Formula & Symmetry & Theory & Remark & Result \\
\hline
K2ZnO2 & Ibam & r²SCAN+rVV10 & - & largest principal effective mass of holes 11.98 m_e; separation ΔE between the top valence band and the next lower band at the hole band edge 0.25 eV; smallest splitting between the lowest and next conduction bands near the conduction band minimum 3.25 eV; minimum VB1–VB2 splitting over states near the VBM 0.13 eV; magnitude of the exchange splitting of the conduction band edge 0.00 eV; energy separation between the VBM and the opposite-spin valence band edge 0.00 eV \\
Zn2SbI & P-4m2 & r²SCAN+rVV10 & - & largest principal effective mass of holes 1.01 m_e; separation ΔE between the top valence band and the next lower band at the hole band edge 0.00 eV; smallest splitting between the lowest and next conduction bands near the conduction band minimum 0.81 eV; minimum VB1–VB2 splitting over states near the VBM 0.00 eV; magnitude of the exchange splitting of the conduction band edge 0.00 eV; energy separation between the VBM and the opposite-spin valence band edge 0.00 eV \\
ordered Ge0.5Si0.5 & P-6m2 & r²SCAN & - & largest principal effective mass of holes 0.53 m_e; hole density-of-states effective mass 0.57 m_e; separation ΔE between the top valence band and the next lower band at the hole band edge 0.00 eV; minimum VB1–VB2 splitting over states near the VBM 0.00 eV; Nv*K* (electrons) 12.0 \\
Tl2ZrSnS4 & C2/c & r²SCAN & - & largest principal effective mass of holes 3.65 m_e; separation ΔE between the top valence band and the next lower band at the hole band edge 0.21 eV; smallest splitting between the lowest and next conduction bands near the conduction band minimum 0.49 eV; minimum VB1–VB2 splitting over states near the VBM 0.02 eV; max(⟨me*⟩, ⟨mh*⟩) 0.85 m_e \\
Cs2Sn2O3 & R-3m & r²SCAN+rVV10 & - & largest principal effective mass of holes 0.31 m_e; separation ΔE between the top valence band and the next lower band at the hole band edge 2.18 eV; smallest splitting between the lowest and next conduction bands near the conduction band minimum 0.00 eV; minimum VB1–VB2 splitting over states near the VBM 2.09 eV; max(⟨me*⟩, ⟨mh*⟩) 0.43 m_e \\
NiAs-type MnSe & P63/mmc & r²SCAN+rVV10 & - & largest principal effective mass of holes 0.63 m_e; separation ΔE between the top valence band and the next lower band at the hole band edge 0.00 eV; smallest splitting between the lowest and next conduction bands near the conduction band minimum 1.12 eV; minimum VB1–VB2 splitting over states near the VBM 0.00 eV \\
matlockite-type YOCl & - & r²SCAN & - & largest principal effective mass of holes 3.19 m_e; separation ΔE between the top valence band and the next lower band at the hole band edge 0.00 eV; smallest splitting between the lowest and next conduction bands near the conduction band minimum 0.22 eV; minimum VB1–VB2 splitting over states near the VBM 0.00 eV; average effective mass of the heavier carrier (r2SCAN) 1.61 m_e; electron–hole mass asymmetry at the r²SCAN level (larger mean mass divided by smaller) 3.00 \\
KHSe & R3m & r²SCAN+rVV10 & - & largest principal effective mass of holes 1.65 m_e; hole density-of-states effective mass 2.47 m_e; separation ΔE between the top valence band and the next lower band at the hole band edge 0.00 eV; minimum VB1–VB2 splitting over states near the VBM 0.00 eV \\
RbFeSe2 & C2/c & r²SCAN+rVV10 & - & largest principal effective mass of holes 4.74 m_e; separation ΔE between the top valence band and the next lower band at the hole band edge 0.37 eV; smallest splitting between the lowest and next conduction bands near the conduction band minimum 0.03 eV; minimum VB1–VB2 splitting over states near the VBM 0.25 eV \\
Cu2HfBr6 & R-3 & r²SCAN+rVV10 & - & largest principal effective mass of holes 19.3 m_e; separation ΔE between the top valence band and the next lower band at the hole band edge 0.03 eV; smallest splitting between the lowest and next conduction bands near the conduction band minimum 0.19 eV; minimum VB1–VB2 splitting over states near the VBM 0.00 eV; hole effective mass averaged in the layer plane 1.90 m_e \\
KBa2SbO & P4/mmm & r²SCAN+rVV10 & - & largest principal effective mass of holes 0.39 m_e; separation ΔE between the top valence band and the next lower band at the hole band edge 0.00 eV; smallest splitting between the lowest and next conduction bands near the conduction band minimum 0.70 eV; minimum VB1–VB2 splitting over states near the VBM 0.00 eV; magnitude of the exchange splitting of the conduction band edge 0.00 eV; energy separation between the VBM and the opposite-spin valence band edge 0.00 eV \\
Tl2In2SeS3 & P-3m1 & r²SCAN+rVV10 & - & largest principal effective mass of holes 2.09 m_e; separation ΔE between the top valence band and the next lower band at the hole band edge 0.59 eV; smallest splitting between the lowest and next conduction bands near the conduction band minimum 0.00 eV; minimum VB1–VB2 splitting over states near the VBM 0.30 eV; limited electron density-of-states effective mass 0.86 m_e \\
AgZnGaTe3 & C2221 & r²SCAN+rVV10 & - & largest principal effective mass of holes 0.57 m_e; separation ΔE between the top valence band and the next lower band at the hole band edge 0.03 eV; smallest splitting between the lowest and next conduction bands near the conduction band minimum 0.69 eV; minimum VB1–VB2 splitting over states near the VBM 0.01 eV; magnitude of the exchange splitting of the conduction band edge 0.00 eV; energy separation between the VBM and the opposite-spin valence band edge 0.00 eV \\
AuAlS2 & R-3m & r²SCAN & - & largest principal effective mass of holes 0.67 m_e; separation ΔE between the top valence band and the next lower band at the hole band edge 1.16 eV; min[E_CB2(k) − E_CB1(k)] for k near the CBM 1.83 eV; minimum VB1–VB2 splitting over states near the VBM 0.06 eV; magnitude of the exchange splitting of the conduction band edge 0.00 eV; energy separation between the VBM and the opposite-spin valence band edge 0.00 eV \\
ScNbCo2Bi2 & I-42d & r²SCAN+rVV10 & - & largest principal effective mass of holes 3.80 m_e; separation ΔE between the top valence band and the next lower band at the hole band edge 0.00 eV; smallest splitting between the lowest and next conduction bands near the conduction band minimum 0.00 eV; minimum VB1–VB2 splitting over states near the VBM 0.00 eV; max(⟨me*⟩, ⟨mh*⟩) 1.89 m_e; contrast between the preferred directions of electrons and holes 1.9 \\
BiTeBr & P3m1 & r²SCAN+rVV10 & - & largest principal effective mass of holes 0.93 m_e; separation ΔE between the top valence band and the next lower band at the hole band edge 0.68 eV; smallest splitting between the lowest and next conduction bands near the conduction band minimum 0.78 eV; minimum VB1–VB2 splitting over states near the VBM 0.56 eV; max(me*, mh*) over all directions 0.93 m_e; DOS effective mass (electron or hole, whichever is larger) 1.59 m_e \\
CdAlSbSe & Pmn21 & r²SCAN+rVV10 & or more & largest principal effective mass of holes 50 m_e \\
AlGeSbO6 & P312 & a calculation of effective masses (r²SCAN on HSE06's structure, without spin-orbit coupling) & - & largest principal effective mass of holes 16.03 m_e; separation ΔE between the top valence band and the next lower band at the hole band edge 0.59 eV; minimum VB1–VB2 splitting over states near the VBM 0.20 eV \\
MnGeP2 & I-42d & r²SCAN & - & largest principal effective mass of holes 2.08 m_e; separation ΔE between the top valence band and the next lower band at the hole band edge 0.00 eV; smallest splitting between the lowest and next conduction bands near the conduction band minimum 0.10 eV; minimum VB1–VB2 splitting over states near the VBM 0.00 eV \\
KZn4AsP2 & R3m & r²SCAN & - & largest principal effective mass of holes 5.79 m_e; separation ΔE between the top valence band and the next lower band at the hole band edge 0.00 eV; smallest splitting between the lowest and next conduction bands near the conduction band minimum 0.98 eV; minimum VB1–VB2 splitting over states near the VBM 0.00 eV; Nv*K* (electrons) 16.8 \\
Ag2ZrTeO6 & R-3 & r²SCAN & - & largest principal effective mass of holes 6.02 m_e; separation ΔE between the top valence band and the next lower band at the hole band edge 0.22 eV; smallest splitting between the lowest and next conduction bands near the conduction band minimum 1.96 eV; minimum VB1–VB2 splitting over states near the VBM 0.06 eV; magnitude of the exchange splitting of the conduction band edge 0.00 eV; energy separation between the VBM and the opposite-spin valence band edge 0.00 eV \\
Ag3TeSe3Cl & R3m & r²SCAN+rVV10 & - & largest principal effective mass of holes 0.77 m_e; separation ΔE between the top valence band and the next lower band at the hole band edge 0.53 eV; smallest splitting between the lowest and next conduction bands near the conduction band minimum 0.14 eV; minimum VB1–VB2 splitting over states near the VBM 0.45 eV; magnitude of the exchange splitting of the conduction band edge 0.00 eV; energy separation between the VBM and the opposite-spin valence band edge 0.00 eV \\
KMnSb & P4/nmm & r²SCAN+rVV10 & or more & largest principal effective mass of holes 50 m_e \\
Zn2BeTe3 & Imm2 & r²SCAN & - & largest principal effective mass of holes 1.821 m_e; separation ΔE between the top valence band and the next lower band at the hole band edge 0.08 eV; Nv*K* (electrons) 10.4 \\